Calculations on TlIO7Se (#1) with the RPA on formation and cohesion (on r²SCAN's orbitals) yield a cohesive energy by the RPA of 2.86 eV per atom.
With r2SCAN, we obtain for TiScN2 (#141) a density of 4.86 g/cm³, an energy above competing phases of 26 meV/atom, a cohesive energy of 6.61 eV/atom and a states at Fermi level of 0.33 per eV per atom.
Calculations on Zr2Sc10Mg5Te21Se3 (#156) with r²SCAN+rVV10 yield a formation energy of -1.32 eV per atom.
With r²SCAN+rVV10, we obtain for the Cd5S5HCl (010) surface (#31) (remark: about 1.0 eV more on a face of like energy) a semilocal ionisation energy of 6.21 eV and a semilocal electron affinity of 4.36 eV.
Calculations on AlGaSb2 (#160) with HSE06+D3 yield a volume of 27.9 Å³ per atom.
With r2SCAN, we obtain for Zr5H4S2 (#139) a formation energy of -0.97 eV per atom.
Calculations on eta-Sn4Au (#68) with r2SCAN yield a magnetic moment of 0.00 μB per atom.
With r2SCAN, we obtain for OsY3O7 (#63) a formation energy of -3.07 eV per atom.
Calculations on HgMgGe2P4 (#82) with r2SCAN yield an electronic permittivity by r2SCAN of 10.71.
Calculations on MoTaO4 (#113) with HSE06 yield a calculated band gap of 2.07 eV.
Calculations on ZrInCuSeS2 (#63) with HSE06 yield a calculated band gap of 1.09 eV.
Calculations on Li2CaO2 (P63/mmc) with r²SCAN+rVV10 yield a magnetic moment of 0.00 μB per atom.
With r2SCAN, we obtain for Co3ThSi2 (#191) a density of 9.12 g/cm³, an energy above competing phases of 78 meV/atom, a cohesive energy of 5.45 eV/atom and a states at Fermi level of 0.44 per eV per atom.
Calculations on Al2CuCsSe4 (#46) with HSEsol yield a magnetic moment of 0.00 μB per atom.
With r2SCAN, we obtain for Hf4CuLi7O12 (#3) a volume of 10.1 Å³ per atom.
Calculations on Bi3In2Ga3O12 (Ia-3d) with r2SCAN yield a bulk modulus of 150 GPa.
Calculations on GaMg4AgY3K3Se3S9 (#1) with r2SCAN yield a bulk modulus of 50 GPa.
Calculations on Ag6CaO8 (#200) with r2SCAN yield a density of 6.66 g/cm³, an energy above competing phases of 36 meV/atom, a cohesive energy of 3.37 eV/atom and a states at Fermi level of 0.33 per eV per atom.
With r2SCAN, we obtain for benitoite-type BaSi4O9 a formation energy of -3.10 eV per atom.
Calculations on Zn2Be3Ni (#166) with r2SCAN yield a formation energy of -0.19 eV per atom.
With r²SCAN+rVV10, we obtain for Cd3Ni2Ge (#227) a shear modulus of 51 GPa and a Young's modulus of 134 GPa.
Calculations on triclinic V2Mg2O7 with r2SCAN yield a density of 3.29 g/cm³, an energy above competing phases of 9 meV/atom and a cohesive energy of 5.74 eV/atom. In the lab, it shows a density of 3.1 g/cm³ (triclinic).
Calculations on InBa3S4Cl (#140) with HSE06 yield a calculated band gap of 3.86 eV.
With r2SCAN, we obtain for Ni3V (#11) a magnetic moment of 0.00 μB per atom.
With DD-RSH-CAM, we obtain for Al2BeO4 (#227) a calculated excess of the least direct gap over the band gap by DD-RSH-CAM of 0.00 eV.
With r²SCAN+rVV10, we obtain for W3SeF16 (#1) a volume of 15.2 Å³ per atom.
Calculations on Pb13Pd4Ca3 (#131) with r2SCAN yield a formation energy of -0.31 eV per atom.
Calculations on Rb2Bi6O3S6Cl2 (P-1) with HSE06 yield a calculated least direct gap of 1.37 eV.
With r2SCAN, we obtain for a neutral vacancy on the N sublattice in Nb3N5 (#63) (under nitrogen-rich conditions) a formation energy of 1.74 eV.
With r²SCAN+rVV10, we obtain for the Bi15TlO8F32 (1-11) surface (#1) a surface energy of 0.49 J/m².
Calculations on Cr2CuKO4 (#164) with r²SCAN+U yield a calculated band gap of 2.68 eV.
Calculations on Sn8PtZn15O32 (#12) with r²SCANh yield a magnetic moment of 0.00 μB per atom.